Computed values

Formula; Symmetry; Case; Theory; Result
Sr2ZnO3; #62; Sr on the Zn site (SrZn); r²SCAN with HSE06 band edges; "(1+/0) level relative to the valence band maximum 0.59 eV; (1+/0) level's depth below the conduction band minimum 3.71 eV"
diamond cubic Si; Fd-3m; interstitial Si; HSE06; "(2+/0) level relative to the valence band maximum 0.66 eV; (2+/0) level's depth below the conduction band minimum 0.49 eV; (0/1−) level relative to the valence band maximum 1.10 eV; (0/1−) level's depth below the conduction band minimum 0.04 eV"